First-principles data

Formula, Symmetry, Method, Result, expt.
Hf, "Fmm2, No. 42", r2SCAN, DOS at EF with SOC 1.22 per eV per atom; spin-orbit-corrected cohesive energy E_coh 5.94 eV atom⁻¹, Hf (P63/mmc): cohesive energy 619.2 kJ/mol (enthalpy of atomisation)
Ra2LuPoO6, "Fm-3m, No. 225", r2SCAN, DOS at EF with SOC 0.28 per eV per atom, -